| crystal | symmetry | method | result |
|---|---|---|---|
| InGaN2 | P3m1 | DFT (PBE) | bulk modulus 139 GPa |
| NaHgSb (sodium mercury antimonide) | P63/mmc | DFT (PBEsol) | mean atomic volume 28.5 Å³/atom |